compound	space group	system	functional	volume [Å³ per atom]
YAuP2	I-4m2	-	SOGGA11	20.2
AuCaAs	#187	uniaxial strain ∥ [1-100]: +4.5%	HSE06 hybrid DFT	23.3
Sn2Cu2Ni3Co	#69	P = 1.5 GPa	HISS	12.6
Ca2Pd2Cu	Immm	-	DFT (PBEsol)	20.0
Pd5ScSb	#123	-	AM05	16.7
Al2GaP2As	#119	uniaxial strain ∥ [110]: +3%	PBEsol+D3	21.2
Cu4BeS4Te	#160	-	r2SCAN meta-GGA	17.9
YbHgSn	P63mc	+2% biaxial strain in the (0001) plane	HSE06 hybrid DFT	27.2